1. tetragonal TiZr2Si2 [P4/mbm], (1 0 0) face, 13.6 Å film: r2SCAN computed band gap 0.0 eV
2. orthorhombic Al2CoTeO8 [Cmmm], (1 0 0) face, 9.2 Å film: HSE06 (remark: doubtful) computed band gap 0.3 eV
3. Zr3TeSe2 [R32]: HSE06 computed band gap 0.0 eV
4. rhombohedral AlGa4N2P3 [R3m], (11-20) face, 3.6 Å film: HSE06 computed band gap 3.2 eV
5. zircon-type HfSiO4, (1 1 0) face, 4.6 Å film: r2SCAN computed band gap 4.6 eV [measured: bulk HfSiO4 (amorphous): band gap = 6.0 eV]
6. Ruddlesden-Popper Ba2SnO4 [I4/mmm], (100) surface, 4.2 Å film: HSE06 computed band gap 3.6 eV
7. tetragonal AuIrBa2Ge [P4/nmm]: r2SCAN computed band gap 0.0 eV
8. monoclinic Cu3SbTe2Se2 [C2]: SG4 computed band gap 0.0 eV
9. V2TiC2, slab cut parallel to the (11-20) plane, about 7 Å thick (on the ordered crystal's own axes): PBEsol+DMFT computed band gap 0.0 eV
10. orthorhombic ordered Sc0.8Ga0.2N [Immm], (0 1 0) face, 8.9 Å film: HSE06 computed band gap 1.6 eV
11. W2C [P-31m]: HSEsol computed band gap 0.0 eV [measured: W2C (orthorhombic, Pbcn): band gap = 0 eV (metallic, no gap)]
12. MgZrPdAg [F-43m], (110) surface, 13.9 Å film: r2SCAN computed band gap 0.0 eV